DFT results

| Crystal | Symmetry | Case | Theory | Remark | 600 K Seebeck coefficient when doped to 1e+18 carriers per cubic centimeter [μV/K] | 600 K Seebeck coefficient when doped to 1e+19 carriers per cubic centimeter [μV/K] | 600 K Seebeck coefficient when doped to 1e+20 carriers per cubic centimeter [μV/K] | 600 K Seebeck coefficient when doped to 1e+21 carriers per cubic centimeter [μV/K] |
|---|---|---|---|---|---|---|---|---|
| TaSiAs | P4/nmm | holes | r²SCAN + SOC | The undoped crystal's own electrons and holes change the coefficient by 10 μV/K or more up to 10²¹ per cm³ at 300 K, up to 10²¹ at 600 K and up to 10²¹ at 900 K, and the second set's often at heavier doping and lower temperature too. Those values hang on the overlap, and on giving electrons and holes the same relaxation time. r2SCAN can close a real gap. HSE06 gives these bands no gap | 0 | 0 | 2 | 16 |